[r2SCAN on r2SCAN+rVV10 geometries] α-cristobalite SiO2(101) slab with single (Q3) silanols at a coverage of 4.9 nm⁻², O atom (in C2H7O3Si; bonded to H and Si; accepting an H bond from O, donating an H bond to O) of the adsorbed product of the step O-Si(nPr)(OMe)2* + H2O → O-Si(OH)(OMe)2* + C3H8 (earlier: Si(nPr)(OMe)3 binds at O-H and loses OMe as MeOH), θ = 0.61 nm⁻² (remark: the product may have lower forms): Bader charge of O (ground state) = -1.49 e, Bader charge of O (with the core hole, counting its charge) = -0.91 e, adsorbate's gain of Bader electrons with the core hole (which overstates the charge transfer) = 0.15